Simulation summary

Crystal; Space group; Functional; Result
Ti2NiPtCu2Al2; P-4m2; r²SCAN; "elastic stiffness constant C11 279 GPa; elastic stiffness constant C12 76.4 GPa; elastic stiffness constant C13 157 GPa; elastic stiffness constant C33 207 GPa; elastic stiffness constant C44 106 GPa; elastic stiffness constant C66 26.3 GPa"
Ba8AuZn2; C2/m; r²SCAN; site-projected magnetic moment of Zn -0.12 Bohr magnetons